Calculated properties

We ran transition-state theory on optB88-vdW//r2SCAN+rVV10 (no better than guessing on published processes) on the initial uptake of RuO4 after the inhibitor CF3COOH (100 Pa; a layer with a one-molecule gap in each cell wherever it stays) on bare TiN(100) versus amorphous SiO2 with 4.1 OH per nm² (precursor at 10 Pa) (remark: r2SCAN+rVV10 missed its lab check on sticking probabilities; first steps on ideal surfaces, not a film's selectivity; one patch of a glass that a learned potential made; the limits are for a further step that takes 1 s or no time; the slab has a lower form; this approach missed its lab check on selectivity; uptake on TiN(100) is rough) and found that its lower bound on log₁₀(r_TiN(100)/r_SiO2) at 150 °C is 10.1 and its upper bound on log10(r_TiN(100)/r_SiO2) at 150 °C is 22.2.
When the reaction Si-O + H2O → Si-OH + H-O of one molecule with one Si-O bond in amorphous organosilicate dielectric (SiCOH) averaging 0.33 methyl groups per silicon atom (simulated as Si30C10O55H30) (single typical site: bond length 1.62 Å, Si under attack with 4 O neighbors, departing O with 2 Si neighbors and a bond angle of 132°) is calculated with PBE0-D3(BJ) on r2SCAN+rVV10 geometries (remark: the same calculation in r2SCAN+rVV10 missed its lab check on reaction energies; the glass is a bond-switching model), the reaction energy ΔE referenced to the isolated molecule and the bare glass, negative if favorable is 0.20 eV.
We ran rev-vdW-DF2 on Ru(dmbd)(CO)3 adsorbed on Al-terminated RuAl(100) precovered with 4.3 C2H5 per nm² (1.61 nm² cell, dmbd: 2,3-dimethylbutadiene) and found that its maximum Ru–C bond distance in the adsorbate is 2.23 Å, its length of the longest C-C bond within the adsorbed species is 1.50 Å and its maximum C–O bond distance in the adsorbate is 1.16 Å.
We ran r2SCAN+rVV10 on La,Nb-codoped polar orthorhombic HfO2 (Pca2₁) with 6.25% La and 6.25% Nb on the cation sites ((001) thin film under +2% biaxial strain, one quasirandom Hf28La2Nb2O64 supercell) (remark: not checked against measurements) and found that its direction-averaged clamped-strain static permittivity is 26.5, its through-thickness static dielectric constant at fixed strain is 26.8, its orientationally averaged ε∞ is 4.81, its ε11^S (static, a = long axis) is 21.5, its clamped static relative permittivity along b is 31.1 and its static dielectric constant parallel to the polarization axis c at constant strain is 26.8.
When atomic B adsorbate/Mo(321) system is calculated with rev-vdW-DF2, the net charge of the adsorbed species by Bader analysis is -0.74 e, the ΔΦ_ads at an area of 1.11 nm² per adsorbate is 0.09 eV and the highest adsorbate normal-mode frequency (harmonic approximation) is 495 cm-1.
We ran r2SCAN+rVV10 on the reaction O-H* + (O)2Hf(NEtMe)2* → (O)3Hf(NEtMe)* + HNEtMe (later ligand exchange; following O-H* + Hf(NEtMe)4 → O-Hf(NEtMe)3* + HNEtMe and then O-H* + O-Hf(NEtMe)3* → (O)2Hf(NEtMe)2* + HNEtMe; the grafted Hf is bonded to three O of the surface) on monoclinic HfO2(001) ALD starting surface with 7.6 bridging hydroxyls (OH) per nm² (1.06 nm² supercell) (remark: may be largely strain) and found that its d(Hf-O) of the new bond, product is 1.95 Å.
When tetragonal Hf5Si4 (P41212) is calculated with r2SCAN+rVV10//rev-vdW-DF2, the enthalpy of formation at 298 K (harmonic approximation) is -0.867 eV per atom.
When rutile TiO2 with 2 Y for Ti and 1 O vacancy in 24 formula units (lowest arrangement found, stress-free, space group P1, the ideal rutile cell's axes a ≤ b) is calculated with PBEsol on r2SCAN+rVV10 geometries (remark: this method missed its lab check; the rutile cell can't hold a distortion that may lower it), the aa component of the electronic dielectric tensor is 6.43, the electronic dielectric constant ε∞ along b is 6.44 and the optical-frequency dielectric constant for E ∥ c is 7.56.
We ran transition-state theory on ωB97M-V//r2SCAN+rVV10 on MoO2Cl2 adsorbed on a full inhibitor layer of trimethoxy(phenyl)silane (bound by SiPh(OMe)3 + H* → SiC8H11O2* + CH4O; 2.1 per nm²), less one molecule per cell, on amorphous SiO2 film surface with an areal OH density of 4.1/nm² (surface cell area 1.45 nm²) (remark: not checked against measurements; one patch of a glass that a learned potential made; the reference layer relaxed to a lower form; the slab has a lower form; with estimated vibrations) and found that its Arrhenius E_des for intact molecular desorption at 400 °C is 1.00 eV, its log10(k_des/s⁻¹) for molecular desorption at 250 °C is 8.0, its log10(k_des/s⁻¹) for molecular desorption at 400 °C is 10.2 and its log10(k_des/s⁻¹) for molecular desorption at 550 °C is 11.6.
We ran r2SCAN-D4 on a saddle from the learned potential OrbMol-v2 on the formation of NiH(OH)(CO)3 from Ni(CO)3 and H2O by gas-phase oxidative addition (remark: not checked against measurements; DFT didn't confirm this saddle) and found that its singlet TS electronic energy with respect to the isolated reactants is 166.2 kJ mol⁻¹.
We ran optB88-vdW//rev-vdW-DF2 on MoBr4 adsorbed on Si-terminated t-MoSi2(112) (remark: the same calculation in rev-vdW-DF2 missed its lab check on binding energies) and found that its harmonic Gibbs free energy of adsorption at 10 Pa and 200 °C is -1.54 eV, its harmonic Gibbs free energy of adsorption at 10 Pa and 300 °C is -1.26 eV and its harmonic Gibbs free energy of adsorption at 10 Pa and 400 °C is -0.98 eV.
When the reaction SnH2(OH2)(g) → SnH(OH2)(g) + H(g) is calculated with ωB97M-V//ωB97X-D3(BJ) (remark: not checked against measurements), the BDE at 0 K is 2.75 eV.
We ran PBEsol ΔSCF on r2SCAN+rVV10 geometries on a surface As atom (bonded to Ga, and to 2 O of the adsorbate; 1.4 Å above the adsorbate-free surface's top heavy atom) beside reacted O3 (split into O2 (on As and Ga) and O (on Ga)) on bare GaAs (110) substrate (surface coverage 0.74 nm⁻²) (remark: its lab check passed, but had no case like this; other products may be lower; less sure, as electrons probably drifted into a level that the hole pulls down) and found that its ΔBE(As 3d5/2) vs. the substrate peak is 1.70 eV.
When an O atom (neighbours Ga at 1.88 Å (which has 5 O), Ga at 1.91 Å (3 O), Ga at 2.02 Å (5 O); 2.14 Å from the defect) at an O vacancy (charge +1; the missing O was bonded to 3 Ga; nearest metals Ga at 1.7 Å, Ga at 2.1 Å, Ga at 2.4 Å, Ga at 2.6 Å and Ga at 3.3 Å) in Ga2O3 in the amorphous phase is calculated with r2SCAN (remark: not checked against measurements; a learned potential made the glass; this form is never the stable one in HSE06), the ¹⁷O isotropic hyperfine coupling constant is -53.4 MHz, the ¹⁷O hyperfine principal value (smallest in magnitude) is -40.2 MHz, the intermediate-magnitude principal value of the ¹⁷O hyperfine tensor is -40.5 MHz and the largest-magnitude principal value of the ¹⁷O hyperfine tensor is -79.5 MHz.
When one Sr atom on free-standing pristine monolayer h-BN (at the transition state for passing through) is calculated with r2SCAN+rVV10, the distance from the sheet's mid-plane is 0.06 Å, the Bader charge of Sr is 1.49 e, the Hirshfeld spin population of Sr, N↑ − N↓ is 0.10 μ_B, the net magnetic moment (spin) is 0 μ_B, the shortest Sr-N distance is 2.28 Å and the shortest Sr-B distance is 2.39 Å.
When O_i defect in amorphous Ga-Zn oxide, cation ratio Ga:Zn = 5:1 (at a site where it rests at charge 0 as a peroxide ion, with O bonded to Ga at 2.00 Å, Zn at 2.32 Å, and O bonded to Ga at 1.89 Å, Ga at 1.93 Å, Fermi level at the conduction band minimum, against ½O2) is calculated with HSE06 (relaxed in HSE06) (remark: a learned potential made the glass; not checked against measurements, and a related check on crystals missed; one site in one model), the energy of formation for charge state 0 is 1.07 eV, the energy of formation for charge state -1 is -0.08 eV and the energy of formation for charge state -2 is -2.36 eV.